Relaxed structures from a DFT study of these cases:
- a Si dangling bond (backed by two Si and one O) with added CH3 near the interface of SiO2 on Si0.75Ge0.25(001) strained to Si
- a Si dangling bond (backed by two Si and one O) near the interface of SiO2 on Si0.75Ge0.25(001) strained to Si

They can include metastable forms and reference structures, such as a clean host or a free molecule. Learned potentials proposed many of the starting structures, and made any amorphous part.

A periodic cell (CGe20H8O69Si113), relaxed in r2SCAN:
211
Lattice="10.8886 0 0 0 10.8886 0 0.5327 0.1803 30.2467" pbc="T T T"
O 0.289 10.861 0.005
O 2.855 8.217 0.144
O 8.363 2.725 0.226
Si 4.477 4.106 0.542
Si 1.704 7.114 0.576
Si 3.97 9.341 0.622
Si 7.292 1.572 0.742
Si 9.138 9.068 0.739
Si 1.158 1.151 0.784
Si 9.446 3.824 0.831
Si 7.443 7.371 0.784
Si 2.851 5.389 1.783
Si 0.105 8.179 1.948
Si 2.827 0.023 1.972
Si 5.696 2.759 2.018
Si 8.306 5.52 1.992
Si 5.585 8.214 1.954
Si 8.309 10.842 2.076
Si 10.906 2.609 2.199
Si 4.202 6.765 3.238
Si 4.217 1.408 3.303
Si 1.52 4.067 3.285
Si 1.466 9.534 3.338
Si 6.982 4.14 3.398
Si 9.709 6.801 3.373
Si 6.863 9.562 3.403
Si 9.584 1.284 3.533
Si 2.865 8.154 4.644
Si 2.885 2.765 4.694
Ge 0.155 5.401 4.742
Ge 5.527 5.449 4.737
Si 8.308 8.192 4.702
Ge 5.508 0.028 4.776
Si 8.285 2.752 4.793
Ge 0.125 10.825 4.827
Ge 1.527 1.396 6.134
Ge 1.534 6.826 6.127
Ge 6.951 6.841 6.13
Si 4.156 9.495 6.121
Ge 6.915 1.407 6.187
Si 4.189 4.081 6.152
Si 9.668 4.055 6.164
Si 9.615 9.482 6.185
Si 11.02 2.723 7.545
Si 2.869 5.445 7.539
Si 8.311 5.431 7.507
Si 5.549 8.194 7.513
Si 11.006 8.154 7.525
Si 2.849 10.871 7.516
Si 8.293 10.886 7.542
Si 5.541 2.761 7.553
Si 4.181 1.379 8.868
Si 9.643 1.371 8.908
Si 1.514 4.067 8.889
Si 6.955 4.087 8.891
Si 4.211 6.832 8.9
Si 9.653 6.792 8.875
Si 1.483 9.516 8.878
Si 6.918 9.533 8.888
Si 8.298 8.163 10.216
Si 2.881 2.738 10.269
Si 8.306 2.749 10.284
Ge 5.579 5.443 10.283
Ge 11.006 5.404 10.265
Si 2.857 8.203 10.266
Ge 5.528 10.912 10.263
Ge 11 10.861 10.288
Si 9.601 9.475 11.639
Ge 1.534 1.373 11.68
Ge 6.897 1.418 11.694
Si 4.224 4.07 11.686
Si 9.659 4.066 11.7
Ge 1.521 6.794 11.663
Ge 6.98 6.834 11.695
Si 4.17 9.57 11.678
Si 11.041 2.722 13.048
Si 10.946 8.105 12.999
Si 5.561 8.241 12.995
Si 8.23 10.828 12.981
Si 2.918 5.436 13.062
Si 8.34 5.434 13.094
Si 2.864 10.907 13.132
Si 5.544 2.786 13.154
Si 9.608 1.293 14.252
Si 1.425 9.432 14.312
Si 1.561 4.063 14.405
Si 4.272 6.892 14.37
Si 6.888 9.532 14.425
Si 6.982 4.138 14.502
Si 9.659 6.803 14.492
Si 4.192 1.425 14.554
Si 10.905 10.756 15.582
Si 8.379 2.658 15.707
Si 2.811 8.164 15.703
Ge 11.1 5.419 15.818
Ge 5.777 5.748 15.838
Si 8.29 8.227 15.794
Si 3.034 2.98 15.938
Ge 5.588 10.926 15.899
O 1.087 0.895 16.283
Si 10.09 3.621 16.98
Si 4.213 4.611 17.077
Si 1.82 6.583 17.13
Si 3.97 9.619 17.091
Si 9.43 9.764 17.096
Si 7.304 1.166 17.156
Si 0.823 2.006 17.434
O 2.33 2.627 17.44
Ge 6.964 7.183 17.487
O 8.378 10.911 17.649
O 3.034 5.612 17.653
H 3.045 10.54 17.807
O 5.025 3.978 18.338
H 9.676 3.988 18.346
O 10.003 8.977 18.42
O 6.805 2.008 18.465
O 1.114 7.225 18.451
Si 5.381 8.583 18.588
O 11.215 1.2 18.749
Si 6.332 3.421 19.1
O 7.567 4.479 19.109
O 9.602 6.435 19.21
Si 10.643 7.691 19.182
Si 8.022 6.029 19.378
O 5.987 9.879 19.422
O 4.82 7.552 19.746
Si 10.944 1.265 20.339
O 5.864 3.173 20.612
O 9.357 1.224 20.716
O 11.049 8.172 20.675
O 0.706 2.645 20.838
O 4.673 0.837 20.929
Si 5.67 10.459 20.907
O 7.745 6.285 20.972
O 0.72 10.813 20.98
O 3.278 3.009 21.245
Si 4.599 7.725 21.346
Si 4.736 2.373 21.443
O 7.057 10.95 21.55
O 1.611 5.026 21.57
Si 10.946 9.478 21.626
O 3.063 7.333 21.664
O 4.95 9.261 21.739
Si 8.61 0.307 21.839
Si 1.791 3.405 21.754
O 9.367 9.764 21.878
O 5.55 6.752 22.208
Si 7.018 6.122 22.417
Si 2.361 6.131 22.484
O 6.933 4.579 22.922
O 5.244 2.483 22.978
O 0.795 9.206 23.03
O 8.743 1.03 23.271
O 1.486 2.911 23.259
O 3.525 5.305 23.253
O 1.399 6.739 23.624
O 7.757 6.971 23.583
Si 6.173 3.482 23.856
H 1.852 3.395 24.009
Si 0.707 8.084 24.187
O 10.071 7.727 24.496
Si 8.131 1.246 24.744
O 7.2 2.574 24.718
Si 3.888 5.169 24.811
O 5.223 4.276 24.901
Si 8.629 7.201 24.925
O 7.278 10.81 25.178
O 2.578 4.416 25.428
O 4.125 6.606 25.496
O 1.403 8.625 25.527
O 9.39 1.496 25.734
O 8.755 5.777 25.712
O 8.004 8.342 25.9
O 5.494 8.857 25.934
Si 6.953 9.551 26.155
H 2.846 10.602 26.172
O 0.87 2.666 26.458
Si 4.62 7.664 26.62
Si 2.184 9.408 26.709
Si 2.122 3.647 26.779
Si 10.241 2.226 26.892
O 3.441 2.83 27.221
O 9.466 3.621 27.249
Si 9.096 5.211 27.194
O 3.315 8.369 27.282
O 5.679 4.142 27.591
O 5.511 6.827 27.698
O 6.996 10.138 27.672
O 10.359 6.074 27.761
O 5.473 1.42 27.868
O 1.743 4.768 27.874
O 1.139 9.889 27.859
O 10.389 1.117 28.089
Si 4.803 2.874 28.084
O 7.812 5.497 28.128
Si 6.213 5.495 28.314
Si 6.217 0.232 28.696
H 2.49 1.839 28.835
Si 0.659 5.589 28.75
Si 10.998 10.676 28.833
H 0.947 2.577 29.239
O 9.845 9.66 29.372
O 1.456 6.799 29.457
O 5.139 10.242 29.534
C 1.96 2.407 29.59
H 7.689 7.359 29.593
O 7.27 0.965 29.67
O 4.57 3.141 29.676
H 2.426 3.36 29.766
O 10.855 4.637 29.852
O 5.851 5.401 29.901

A periodic cell (CGe20H8O69Si113), relaxed in HSE06:
211
Lattice="10.8886 0 0 0 10.8886 0 0.5327 0.1803 30.2467" pbc="T T T"
O 0.277 10.852 0.012
O 2.854 8.2 0.176
O 8.35 2.718 0.264
Si 4.476 4.108 0.566
Si 1.703 7.098 0.603
Si 3.966 9.327 0.647
Si 1.148 1.131 0.801
Si 7.282 1.563 0.768
Si 7.448 7.361 0.816
Si 9.141 9.066 0.759
Si 9.439 3.809 0.862
Si 2.854 5.385 1.813
Si 5.687 2.751 2.037
Si 8.305 5.511 2.021
Si 0.103 8.169 1.965
Si 5.584 8.202 1.974
Si 2.817 10.895 1.993
Si 8.304 10.833 2.096
Si 10.904 2.593 2.218
Si 4.207 1.399 3.316
Si 1.519 4.055 3.3
Si 4.2 6.76 3.26
Si 6.976 4.13 3.416
Si 9.707 6.795 3.391
Si 1.462 9.521 3.357
Si 6.861 9.551 3.418
Si 9.578 1.274 3.552
Si 2.88 2.755 4.708
Si 2.862 8.146 4.66
Si 8.305 8.184 4.714
Si 8.281 2.744 4.807
Ge 0.153 5.391 4.754
Ge 5.523 5.44 4.753
Ge 0.119 10.813 4.841
Ge 5.502 10.908 4.786
Ge 1.521 1.387 6.146
Ge 1.531 6.816 6.14
Ge 6.947 6.833 6.143
Si 4.151 9.487 6.132
Ge 6.909 1.398 6.198
Si 9.663 4.047 6.175
Si 4.183 4.071 6.164
Si 9.608 9.472 6.198
Si 2.865 5.435 7.549
Si 8.307 5.421 7.515
Si 11 8.145 7.532
Si 5.542 8.188 7.522
Si 2.845 10.862 7.525
Si 11.013 2.716 7.554
Si 5.535 2.754 7.561
Si 8.287 10.876 7.551
Si 4.175 1.372 8.872
Si 9.634 1.364 8.913
Si 1.508 4.058 8.894
Si 6.95 4.078 8.894
Si 4.203 6.826 8.905
Si 9.646 6.785 8.879
Si 1.477 9.506 8.881
Si 6.912 9.525 8.894
Si 8.292 8.155 10.216
Si 2.875 2.731 10.269
Si 8.298 2.741 10.286
Ge 5.574 5.435 10.283
Ge 11 5.399 10.268
Si 2.849 8.196 10.268
Ge 5.522 10.905 10.266
Ge 10.993 10.853 10.287
Si 9.594 9.467 11.637
Ge 1.528 1.364 11.677
Ge 6.889 1.412 11.7
Si 4.217 4.063 11.683
Si 9.65 4.059 11.698
Ge 1.514 6.788 11.668
Ge 6.973 6.827 11.694
Si 4.159 9.564 11.677
Si 11.032 2.716 13.039
Si 10.937 8.104 13
Si 5.549 8.234 12.989
Si 8.225 10.816 12.978
Si 2.914 5.427 13.059
Si 8.332 5.426 13.089
Si 2.856 10.899 13.13
Si 5.532 2.781 13.153
Si 9.605 1.286 14.241
Si 1.419 9.429 14.313
Si 1.551 4.054 14.391
Si 4.263 6.885 14.363
Si 6.875 9.523 14.415
Si 4.178 1.419 14.549
Si 6.971 4.133 14.492
Si 9.644 6.8 14.482
Si 10.893 10.752 15.577
Si 8.37 2.649 15.682
Si 2.805 8.156 15.697
Ge 11.092 5.414 15.794
Ge 5.769 5.745 15.832
Si 8.266 8.213 15.786
Si 3.014 2.973 15.929
Ge 5.578 10.917 15.888
O 1.062 0.875 16.31
Si 10.074 3.62 16.951
Si 7.296 1.164 17.136
Si 4.199 4.602 17.063
Si 1.809 6.573 17.115
Si 3.966 9.61 17.086
Si 9.408 9.753 17.073
Si 0.802 2.01 17.434
O 2.308 2.626 17.424
Ge 6.948 7.175 17.492
O 3.021 5.603 17.635
O 8.366 10.906 17.623
H 3.037 10.533 17.793
O 5.02 3.975 18.32
H 9.642 4.002 18.306
O 6.801 2.017 18.435
O 1.093 7.213 18.428
O 9.988 8.961 18.386
Si 5.366 8.581 18.599
O 11.193 1.246 18.768
Si 6.319 3.415 19.087
O 7.551 4.476 19.117
O 9.589 6.435 19.211
Si 10.63 7.688 19.162
Si 8.014 6.021 19.384
O 5.965 9.876 19.432
O 4.807 7.556 19.758
Si 10.931 1.283 20.357
O 5.84 3.152 20.591
O 11.045 8.188 20.643
O 9.349 1.238 20.744
O 4.659 0.825 20.95
O 0.693 2.652 20.876
Si 5.66 10.451 20.919
O 7.747 6.275 20.977
O 0.708 10.823 20.973
O 3.266 2.999 21.263
Si 4.724 2.364 21.444
Si 4.601 7.72 21.359
O 7.052 10.945 21.547
O 1.612 5.021 21.609
Si 10.937 9.483 21.605
O 3.07 7.322 21.683
Si 8.602 0.3 21.846
Si 1.788 3.402 21.784
O 4.95 9.254 21.754
O 9.359 9.76 21.855
O 5.562 6.754 22.212
Si 7.026 6.118 22.424
Si 2.361 6.134 22.512
O 6.929 4.578 22.927
O 5.245 2.486 22.971
O 0.78 9.206 23.008
O 8.734 0.99 23.291
O 1.494 2.902 23.286
O 3.519 5.314 23.288
O 1.395 6.756 23.638
O 7.772 6.957 23.59
Si 6.171 3.477 23.853
H 1.855 3.383 24.037
Si 0.701 8.105 24.183
O 10.07 7.75 24.51
O 7.198 2.566 24.706
Si 8.121 1.236 24.755
Si 3.889 5.156 24.838
O 5.222 4.261 24.905
Si 8.633 7.209 24.934
O 7.259 10.815 25.206
O 2.584 4.399 25.456
O 4.131 6.586 25.53
O 1.402 8.672 25.507
O 9.376 1.495 25.746
O 8.776 5.795 25.73
O 7.991 8.349 25.898
O 5.484 8.847 25.962
Si 6.938 9.55 26.175
H 2.848 10.621 26.206
O 0.86 2.656 26.47
Si 4.606 7.657 26.644
Si 2.174 9.421 26.713
Si 2.111 3.632 26.8
Si 10.23 2.221 26.901
Si 9.09 5.211 27.208
O 3.424 2.814 27.255
O 9.461 3.621 27.251
O 3.292 8.365 27.278
O 5.648 4.143 27.614
O 5.487 6.826 27.734
O 6.975 10.138 27.69
O 10.343 6.063 27.807
O 5.46 1.422 27.912
O 1.718 4.75 27.891
O 1.12 9.886 27.86
O 10.38 1.111 28.096
Si 4.784 2.873 28.116
O 7.789 5.489 28.119
Si 6.195 5.492 28.331
Si 6.206 0.227 28.725
Si 0.648 5.569 28.782
Si 10.986 10.67 28.842
H 2.493 1.829 28.865
H 0.947 2.562 29.263
O 9.84 9.655 29.392
O 1.459 6.765 29.492
C 1.959 2.392 29.617
H 7.705 7.33 29.627
O 5.135 10.235 29.566
O 7.26 0.954 29.699
O 4.553 3.152 29.703
H 2.422 3.344 29.806
O 10.848 4.618 29.884
O 5.854 5.392 29.921
